Crystal	Space group	System	Method	Remark	Result
amorphous HfO2/amorphous SiO2 heterostructure	-	O atom (bonded to 1 Si at 1.64 Å and 2 Hf at 2.15 to 2.28 Å; 2.3 Å from the defect's centre; 1.2 Å into the amorphous HfO2 from the interface) at an O vacancy (charge +1; spin moment 1 μB; 2.7 Å into the amorphous HfO2 from the interface) in a stack	HSE06 ΔSCF	atoms' shifts narrowly missed their lab check; one small model of the interface; the mean of any spin-split line; includes a wider rearrangement of the stack	O 1s BE shift (reference: mean peak position inside the amorphous HfO2, defect absent) 1.64 eV
NbRh3	P6_3/mmc, hexagonal	(10-11)-oriented single crystal, current in the (10-11) plane at 90° to [-12-10], completely diffuse boundary scattering at the surfaces	r²SCAN + a Boltzmann size-effect model	not checked against measurements; its bulk resistivity comes from a calculation that missed its lab check	thin-film resistivity at 295 K and 5 nm thickness 23.3 μΩ·cm; thin-film resistivity at 295 K and 10 nm thickness 16.9 μΩ·cm; thin-film resistivity at 295 K and 20 nm thickness 13.6 μΩ·cm